compound  space group  method  average volume per atom [Å³/atom]
orthorhombic MoCu₂Co  Cmcm  MACE-MPA-0 (machine-learned potential)  12.5